Q: What does rVV10 give for tetragonal Ti$_3$Se$_2$ (titanium selenide) [I4/mmm, No. 139]?
A: The DOS near E$_F$ (about ±0.4 eV) is 0.698 states/eV per atom.

Q: What does r2SCAN+rVV10 give for $\mathrm{Li_{Mn}}$ in rhombohedral intermetallic MnFe$_4$Co$_3$ [R$\bar{3}$m, No. 166] (site fraction 1/4)?
A: The DOS near E$_F$ (about ±0.4 eV) is 0.460 states/eV per atom, the spin polarization near E$_F$ is -32.00 %, the cell spin magnetic moment is 73.14 μB and the max. atomic spin moment m$_s$ is 3.224 μB.

Task: estimate the HSE result for Au substituting for Cu in Mg6Pd2Cu [P-3m1] (1 in 4).
Answer: DOS near E$_F$ (about ±0.4 eV) 0.280 states/eV per atom

Task: estimate the r²SCAN result for IrPdCoNiSi2 [Pmm2].
Answer: DOS near E$_F$ (about ±0.4 eV) 0.671 states/eV per atom, VRH shear modulus G 81.88 GPa, Hill Young's modulus E$_H$ 220.3 GPa, mixing enthalpy with respect to P4mm IrPdNi$_2$Si$_2$ and P4mm IrPdCo$_2$Si$_2$ 14.22 meV per atom, Poisson's ratio (Voigt–Reuss–Hill average) 0.345 and v$_L$ (polycrystal) 5.715 km s⁻¹

Q: What does r2SCAN+rVV10 give for $\mathrm{Pt_{Rh}}$ (next to 8 Al and 6 Ni) in tetragonal intermetallic RhNiAl$_2$ [P4/mmm, No. 123] (x_Pt = 8.33%)?
A: The DOS near E$_F$ (about ±0.4 eV) is 0.478 states/eV per atom.

Task: estimate the r²SCAN result for $\mathrm{Vac_{Ga}}$ (q = 0) (7-fold site) in triclinic intermetallic CaPdGa$_{11}$ [P$\bar{1}$, No. 2] (26 atoms/cell).
Answer: DOS near E$_F$ (about ±0.4 eV) 0.340 states/eV per atom

Task: estimate the LDA result for tetragonal Na$_2$NiH$_4$ (sodium nickel hydride) [I4/mmm, No. 139].
Answer: DOS near E$_F$ (about ±0.4 eV) 0.156 states/eV per atom

Q: What does r2SCAN+SOC give for trigonal HfTi$_9$Ge$_6$ (hafnium titanium germanide) [P312, No. 149]?
A: The DOS near E$_F$ (about ±0.4 eV) is 0.677 states/eV per atom.